| Crystal | System | Theory | Remark | Result |
|---|---|---|---|---|
| Si0.5Ge0.5(100) 2×1 with a single H bonded to each dimer atom | etch step (*Ge)2(*SiH)GeF + HF(g) → (*Ge)(*SiH)GeF2 + *GeH (HF breaking the Ge-Ge back bond), simulation cell with a 1.22 nm² cross-section parallel to the surface | r2SCAN+rVV10 | one random arrangement of the alloy | length of the Ge–F bond formed in the reaction, in the product geometry 1.74 angstrom; length of the Ge–H bond formed in the reaction, in the product geometry 1.54 angstrom |
| Ge(100)(2×1) with two Cl atoms per dimer (one on each Ge) | etch step (*Ge)2(*GeCl)GeCl + HF(g) → (*Ge)2GeClF + *GeHCl (HF breaking the Ge-Ge dimer bond), computational cell spanning 1.28 nm² in the surface plane | r2SCAN+rVV10 | - | r(Ge–F) (newly formed bond, product) 1.76 angstrom; r(Ge–H) (newly formed bond, product) 1.51 angstrom |